First-principles data

Calculations on wolframite-type ZnWO4 (+3% shear, axes [100] and [010]) with PET-OMAD-S+D3(BJ) (machine-learned potential) yield an energy relative to the unstrained cell of 1.019 meV/atom and a shear stress of 1.036 GPa.